First-principles data

[r²SCAN+rVV10] α-quartz SiO2(0001) with 9.7 geminal silanols per nm², band of the antisymmetric deformation of CH3 bonded to Si (6 modes per cell) at the reacting site after the step O-H* + SiMe3(NMe2) → O-SiMe3* + HNMe2, 1.4 nm² cell (remark: not checked against measurements; the product may have lower forms): infrared intensity (per cell, field normal to the surface) = 7.8 km/mol